## aqueous H2O2 oxidation, with HF participating, of the Si–Ge bond in a cluster mimicking SiGe (SiH3-GeH3), 3 further explicit waters, etchant at 1 mol/L, its parts already together, multistep oxidation
B3LYP-D4/C-PCM results
remark: this method missed its lab check; ωB97M-V's barriers for Ge and SiGe are far above those from measured etch rates
G(top) − G(bottom) at 25 °C for the two points that set the ωB97M-V barrier: 124.0 kJ/mol

## aqueous Sc(OH)2(H2O)-NHSc(OH)2(H2O) + HF reaction (Sc–N cleavage, ScN cluster model), 3 further explicit waters, etchant at 1 mol/L, a path on which the metal first binds the new group
B3LYP-D4/C-PCM results
remark: this method missed its lab check; the metal has fewer neighbors than in many solids, so may react far more easily than its film; the metal may hold too few waters; ωB97M-V's barriers on metals are below measured ones; forms with a further bridge, which can be much lower, were left out
G(top) − G(bottom) at 25 °C for the two points that set the ωB97M-V barrier: 50.9 kJ/mol

## HCl-induced Hf–N bond rupture in the oxidized hafnium nitride surface model HfF3-NHHf(OH)3 under aqueous conditions, 3 further explicit waters, etchant at 1 mol/L, its parts already together, a path on which the metal first binds the new group
B3LYP-D4/C-PCM results
remark: this method missed its lab check; the metal has fewer neighbors than in many solids, so may react far more easily than its film; the metal may hold too few waters; ωB97M-V's barriers on metals are below measured ones; forms with a further bridge, which can be much lower, were left out
G(top) − G(bottom) at 25 °C for the two points that set the ωB97M-V barrier: 58.8 kJ/mol

## aqueous-phase reaction of HF2⁻ with Si(OH)3-SiH2SiH3 (Si cluster model) that breaks the Si-Si bond, 3 further explicit waters, etchant at 1 mol/L, associative path
B3LYP-D4/C-PCM results
remark: this method missed its lab check
G(top) − G(bottom) at 25 °C for the two points that set the ωB97M-V barrier: 52.1 kJ/mol

## silicon oxidation by aqueous H2SO5 in the cluster approximation (Si-Si bond of Si(SiH3)(OH)2-SiH3), 3 further explicit waters, etchant at 1 mol/L, its parts already together, one-step oxidation
B3LYP-D4/C-PCM results
remark: this method missed its lab check
G(top) − G(bottom) at 25 °C for the two points that set the ωB97M-V barrier: 91.8 kJ/mol

## aqueous-phase oxidation of the Ge-Ge bond of Ge(GeH3)2(OH)-GeH3 (Ge cluster model) by H2O2 + F⁻, 3 further explicit waters, etchant at 1 mol/L, its parts already together, multistep oxidation
B3LYP-D4/C-PCM results
remark: this method missed its lab check; ωB97M-V's barriers for Ge and SiGe are far above those from measured etch rates
G(top) − G(bottom) at 25 °C for the two points that set the ωB97M-V barrier: 112.8 kJ/mol

## aqueous In(OH)F(H2O)-NHIn(OH)2(H2O) + H3PO4 reaction (In–N cleavage, InN cluster model), 3 further explicit waters, etchant at 1 mol/L, a path on which the metal first binds the new group
B3LYP-D4/C-PCM results
remark: this method missed its lab check; the metal has fewer neighbors than in many solids, so may react far more easily than its film; the metal may hold too few waters; ωB97M-V's barriers on metals are below measured ones; forms with a further bridge, which can be much lower, were left out
G(top) − G(bottom) at 25 °C for the two points that set the ωB97M-V barrier: 78.0 kJ/mol

## Ge–Si bond cleavage in Ge(SiH3)2(OH)-SiH3 (a cluster model of SiGe) by aqueous F⁻ in the presence of NH4⁺, 3 further explicit waters, etchant at 1 mol/L, its parts already together, direct path with no adduct
B3LYP-D4/C-PCM results
remark: this method missed its lab check; rough, as its top isn't a saddle; ωB97M-V's barriers for Ge and SiGe are far above those from measured etch rates
G(top) − G(bottom) at 25 °C for the two points that set the ωB97M-V barrier: 159.0 kJ/mol

## cleavage of the Si-C bond in SiF3-CH2OH by aqueous OH⁻, a cluster model for as-deposited and plasma-treated low-k dielectrics, 3 further explicit waters, etchant at 1 mol/L, associative path
B3LYP-D4/C-PCM results
remark: this method missed its lab check
G(top) − G(bottom) at 25 °C for the two points that set the ωB97M-V barrier: 153.2 kJ/mol

## the aqueous cleavage of the Si-N bond of Si(NH2)3-NH2 (a cluster model of silicon nitride) by OH⁻, 1 further explicit water, etchant at 1 mol/L, associative path
B3LYP-D4/C-PCM results
remark: this method missed its lab check; with so few waters the barrier may be far off; ωB97M-V's Si-N barriers are far below those from measured etch rates
G(top) − G(bottom) at 25 °C for the two points that set the ωB97M-V barrier: 75.5 kJ/mol